Pt3Ga (space group Pm-3m), on the lattice of Pt3Pb
functional: BEEF-vdW
remark: without LO-TO splitting
maximum zone-center phonon frequency (no LO-TO splitting): 115 cm⁻¹

MnRhPtSn (space group F-43m)
functional: GGA-PBEsol
density of states N(E) averaged over approximately EF ± 0.2 eV: 0.735 states/eV per atom
Fermi velocity averaged over the Fermi surface: 4.332 10⁵ m/s
spin polarization near the Fermi level: -29.08 %
maximum local spin moment: 3.859 μ_B

Co6N (space group P-31m)
functional: r²SCAN-L
atomic volume: 10.2 A^3/atom

Mo2TiSi3 (space group Amm2), uniaxial strain ε = -1.5% along [010]
functional: GGA-PBEsol
atomic volume: 13.9 A^3/atom

InAlSb2 (space group P-4m2), +1.6% biaxial strain in the (001) plane
functional: MS0
computed smallest valence-to-conduction band gap at the same k-point: 0.698 eV

Bi2STeI2 (space group P3m1)
functional: DD-RSH-CAM
computed band-gap energy: 1.75 eV

TiHfV2N4 (space group P3m1)
functional: PBEsol+DMFT
largest persistent d-electron local moment in the paramagnet: 0.406 μ_B
largest instantaneous d-shell moment m_inst: 1.844 μ_B
quasiparticle mass renormalization: 1.355

TiSnPt3Se10 (space group P3m1), P = 1.5 GPa
functional: LDA
atomic volume: 20.3 A^3/atom